- cyclo[C(CHCH$_3$)CCHCHCH]_ad + O_ad → cyclo[C(CHCH$_2$)CCHCHCH]_ad + OH_ad on the (10$\bar{1}$5) surface of Ru: r2SCAN+rVV10//rev-vdW-DF2 (remark: the same calculation in rev-vdW-DF2 missed its lab check) activation energy relative to the separately adsorbed reactants 0.89 eV
- amorphous TiO2 with 4.1 OH per nm², reaction MoCl5 → MoCl4* + Cl* at a full inhibitor layer of aniline (bound by aniline + OH* → C6H6N* + H2O; 2.7 per nm²), 1.46 nm² cell, gas at 10 Pa: transition-state theory on rev-vdW-DF2//r2SCAN+rVV10 (remark: not checked against measurements; its electronic state is in doubt; one patch of a glass that a learned potential made; with estimated vibrations) common logarithm of the forward reaction rate coefficient (per second, from the adsorbed state) at 400 °C 9.9
- monolayer 1T-HfS$_2$ (free-standing) containing O$_2$_S: HSE06 hybrid DFT (remark: a carrier spreads over the cell; such sites, shapes and spins missed their lab check) total spin moment, charge state -1 1 Bohr magnetons
- Ca + Sb system (two neutral atoms in free space), lowest-lying state found, unrestricted orbitals: scalar-relativistic PBE0 (remark: unlike r2SCAN's) difference between the numbers of majority- and minority-spin electrons at 0.25 Å 3
- interstitial H near the Si(111)/SiO$_2$ interface, 2.0 Å into the amorphous SiO2 from interface 2, bonded to 1 O at charge +1, bonded to 1 H at charge -1, Fermi level at the VBM of Si, against H2 molecules: HISS (remark: one site in one model; not checked against measurements) defect formation energy in charge state +1 0.30 eV
- amorphous gallium-zinc oxide (2:1 Ga:Zn), O atom (bonded to 2 Ga and 1 Zn; 2.42 Å from the defect) at interstitial H (charge -1; as H on metal; nearest metals Ga at 1.6 Å, Ga at 1.9 Å, Ga at 2.6 Å, Zn at 2.7 Å and Zn at 3.2 Å): HSE06 on r2SCAN geometries (remark: such values missed their lab check; a learned potential made the glass; usually not the lowest form at this charge; the sign means little, as η is near 1) NQCC C_Q for ¹⁷O 3.87 MHz
- adsorbed H$_2$ on Al-terminated Al$_3$Ti(110): detailed balance with unit sticking on optB88-vdW//rev-vdW-DF2 (remark: the same calculation in rev-vdW-DF2 missed its lab check on binding energies) log10 of the rate constant for desorption in s⁻¹ at 200 °C 11.1, log10 of the rate constant for desorption in s⁻¹ at 300 °C 11.1, log10 of the rate constant for desorption in s⁻¹ at 400 °C 11.0
- solid W(C11H11)(allyl)(CO)2 (C11H11 has SMILES Cc1ccc(C)[c-]2cccc12), hypothetical molecular crystal isostructural with its molybdenum counterpart, space group P21/c, 4 formula units per primitive cell: PBE0-D4//rev-vdW-DF2 (remark: the same calculation in rev-vdW-DF2 missed its lab check on differences between like compounds) vibrationless sublimation energy Δ$_{sub}$E at 0 K 111.4 kJ mol⁻¹, Δ$_{sub}$H at 298 K (approximated by static Δ$_{sub}$E − 2RT) 106.4 kJ mol⁻¹, D4 vdW part of the vibrationless sublimation energy 111.7 kJ mol⁻¹
- a-HfO$_2$ substrate with 6.7 OH per nm² after the Ru(DMBD)(CO)$_3$ precursor has reacted to give surface-bound Ru(DMBD)(CO)$_2$ and free CO, H2 adsorbed, surface cell area 1.19 nm²: transition-state theory on r2SCAN+rVV10 (remark: not checked against measurements; one patch of a glass that a learned potential made; the precursor's own reaction is doubtful) log10 k$_{des}$ (k$_{des}$ in s⁻¹) for desorption of the intact molecule at 350 °C 13.0, log10 k$_{des}$ (k$_{des}$ in s⁻¹) for desorption of the intact molecule at 450 °C 13.0
- adsorbed HCN on Si-terminated Mo$_3$Si(110): r2SCAN+rVV10//rev-vdW-DF2 (remark: the same calculation in rev-vdW-DF2 missed its lab check) energy of adsorption (negative = exothermic) -1.59 eV, E$_f$ [CH$_4$(g)/NH$_3$(g)/H$_2$(g) reference] 2.00 eV
- α-cristobalite SiO2(101) with 2.4 OSiMe3 and 2.4 OH per nm², surface Si atom (bonded to O and 2 C, and to F of the adsorbate; 1.5 Å below the adsorbate-free surface's top heavy atom) beside reacted XeF2 (split into Xe (with no bond to the surface), F (on Si) and CH3F (with CH3 from the slab, with no bond to the surface)), coverage 0.61 per nm²: r2SCAN on r2SCAN+rVV10 geometries (remark: one of several forms of this termination; other products may be lower) net Bader charge of the silicon atom in the ground state 3.02 e, QTAIM charge of Si in the presence of the core hole, including the hole's charge 2.54 e
- clean (111) surface of copper, reaction C6H13S* → C6H13* + S* at a full inhibitor layer of hexanethiol (bound by HexSH → C6H13S* + ½ H2; 6.1 per nm²), surface cell area 1.48 nm²: r2SCAN+rVV10 (remark: this method missed its lab check on layers' densities and losses; the products may lie far above their lowest places) ΔE$_{rxn}$ to the adsorbed products 1.42 eV
- the gas-phase dissociative electron attachment e⁻ + P(NMe2)2 → P(NMe2)⁻ + NMe2: r2SCAN-D4//ωB97X-D3(BJ) (remark: not checked against measurements) E$_{th}$ (thermochemical, 0 K) 1.95 eV
- monoclinic (P21/c) Hf0.5Zr0.5O2 with Ba on 3.12% of the cation sites and compensating vacancies on 1.56% of the O sites, clamped to the polar phase's (001) plane at -3% biaxial strain, in its own lowest orientation, one quasi-random Zr16Hf15BaO63 cell: r2SCAN meta-GGA (remark: not checked against measurements) direction-averaged clamped-strain static permittivity 18.1, out-of-plane static permittivity at fixed strain, long axis along the film normal and twofold axis in plane 16.0, tr(ε$_∞$)/3 4.74, minimum principal static dielectric constant (clamped, constant strain) 15.5, second-largest principal static permittivity at constant strain 19.1, largest eigenvalue of the static dielectric tensor at fixed strain 19.6
- gaseous InHF⁺, singlet, cation of: fluorohydridoindium: ωB97X-D3(BJ) In–H separation 1.636 Å, In–F separation 1.854 Å, F–In–H interatomic angle 180 degrees
- fluorite CaF$_2$, Si substituting for F, under the most favourable growth conditions for the dopant, Δμ_Si = -0.08 eV and Δμ_F = -5.8 eV relative to the elemental phases: r2SCAN with HSE06 band edges (remark: an unsure finite-size correction; not checked against measurements) formation energy at the VBM for charge state +5 -19.35 eV, formation energy at the VBM for charge state +4 -14.66 eV, formation energy at the VBM for charge state +3 -10.90 eV, ΔH$_f$ (E$_F$ = E$_{VBM}$ + E$_g$/2) 3.26 eV
- CHNH$_2$ on Al-terminated θ-CuAl$_2$(001): optB88-vdW//rev-vdW-DF2 (remark: the same calculation in rev-vdW-DF2 missed its lab check) E$_f$ [CH$_4$(g)/NH$_3$(g)/H$_2$(g) reference] 0.25 eV
- H_i defect in amorphous In-Zn oxide, cation ratio In:Zn = 1:3, mean of the values at the individual sites: r2SCAN meta-GGA (remark: a learned potential made the glass; not checked against measurements; the RPA puts such levels lower in energy; some of its traps are shallow in r2SCAN, and may ionise in a larger cell) (1+/1-) defect level below the bottom of the conduction band -1.15 eV, energy separation E$_C$ − E$_T$ for the +1/-1 transition, each charge state having made any downhill hop -1.13 eV, charge transition level ε(+1/-1) below the CBM with the -1 state restricted to the hydride -1.26 eV
- polar Pca2₁ phase of ZrO$_2$ with 12.5 cat.% Y and 12.5 cat.% Nb, unstressed, one Zr$_{24}$Y$_4$Nb$_4$O$_{64}$ SQS, +P to −P along the lowest unconstrained path located, 32 f.u. switched: r2SCAN+rVV10 cell volume per cation at the saddle point 34.45 Å^3, calculated bandgap energy (at the transition state) 3.66 eV
- bare, distorted (100) surface of cubic TaN, reacted Cl2 (split into 2 × Cl (on Ta)), surface concentration Γ = 0.65 nm⁻²: r2SCAN on r2SCAN+rVV10 geometries (remark: the thin slab distorts; the surface is metastable, as it has a lower form; other products may be lower) work function (WF) of the surface with the adsorbed species 3.99 eV
- BaTiO$_3$(001) thin-film capacitor (polar tetragonal P4mm phase) with Co-terminated CoAl(001) electrodes at zero bias (short circuit), 16 cation planes thick, ending in TiO2 below and BaO above, CsCl-type CoAl strained to fit the film, abrupt single-domain model, polarized toward the top interface: spin-polarized r2SCAN+rVV10 on geometries relaxed without spin (remark: the same calculation in HSE06 missed its lab check; carriers spilled into the film in r2SCAN+rVV10, so barriers and fields reflect a pinned band edge, not the interface) electron barrier height for polarization directed away from the interface 0.47 eV, Schottky barrier for electrons Φ$_{Bn}$ (P toward the contact) -0.20 eV, hole barrier Φ$_h$ at the interface with negative bound polarization charge 1.73 eV, p-type SBH (polarization into the interface) 2.40 eV
- the reaction CH3CH2OH* + N(CH3)2* → HN(CH3)2* + CH3CH2O* on W(110): r2SCAN+rVV10//rev-vdW-DF2 (remark: the same calculation in rev-vdW-DF2 missed its lab check) activation energy relative to the separately adsorbed reactants 0.51 eV
- the gas-phase oxygen transfer CuCl + N2O → CuOCl + N2: PW6B95-D3(BJ)//ωB97X-D3(BJ) (remark: the same calculation in ωB97M-V missed its lab check on activation energies; spin-contaminated) activation enthalpy ΔH‡ at 298 K for the singlet pathway from isolated reactants 95.5 kJ mol⁻¹
- the gas-phase dissociative ionization e⁻ + InF → In + F⁺ + 2 e⁻: B2GP-PLYP-D3(BJ)//ωB97X-D3(BJ) (remark: not checked against measurements) E$_{th}$ (thermochemical, 0 K) 22.72 eV